DFT results

r2SCAN with HSE06 band edges run on a-HfO2/crystalline Zr3TiN4 interface (remark: a learned potential made the glass; doubtful) finished: Schottky barrier Φp = 4.399 eV
r2SCAN with hybrid band edges run on amorphous La0.7Mg0.3O1.35 on GaN (remark: a learned potential made the glass) finished: VBO (barrier for holes from GaN into La0.7Mg0.3O1.35) = 0.594 eV
r2SCAN with HSE06 band edges run on crystalline Pd3Mo on amorphous Al2O3 with 7 O/nm² between them (remark: a learned potential made the glass; doubtful) finished: Schottky barrier Φp = 2.776 eV
r2SCAN+rVV10 with HSE06 band edges run on monolayer Bi2Se3 on Au(110) (remark: this method failed a lab check: a barrier's change between two contacts, against spectra) finished: Schottky barrier Φp = 1.711 eV
r2SCAN with hybrid band edges run on amorphous Hf0.7Nd0.3O1.35N0.34 on 4H-SiC (remark: a learned potential made the glass; 4f levels left out) finished: VBO (barrier for holes from 4H-SiC into Hf0.7Nd0.3O1.35N0.34) = 1.303 eV
r2SCAN with HSE06 band edges run on a-ZrO2/crystalline Pd3V interface (remark: a learned potential made the glass; doubtful) finished: Schottky barrier Φp = 3.494 eV
r2SCAN with HSE06 band edges run on a-Al2O3/crystalline OsRu interface, interfacial oxygen 4.5 nm⁻² (remark: a learned potential made the glass; doubtful) finished: Schottky barrier Φp = 3.324 eV
r2SCAN with HSE06 band edges run on Ru3Zr on amorphous Al2O3 (remark: a learned potential made the glass; doubtful) finished: Schottky barrier Φp = 4.179 eV